DFT results

[PBEsol] tetragonal Ti2Bi(100) surface in I4/mmm, d_slab = 6.1 Å: surface energy = 1.45 J/m2
[r2SCAN] tetragonal MgRu2Ge2 in P4/mbm, Pt at the Ru position (Pt(Ru)), 1 of 12 replaced: density of states within about 0.4 eV of the Fermi level = 0.339 states/eV per atom
[r2SCAN+SOC] In4Ga2P3Sb3 in C2, neutral Ga-on-P antisite (next to 1 Ga and 3 In), 24-atom cell, from the pure elements (remark: doubtful: it includes the strain energy of another functional's geometry): formation energy = 1.54 eV
[r2SCAN] orthorhombic AuAg14Zn in Amm2: density of states within about 0.4 eV of the Fermi level = 0.242 states/eV per atom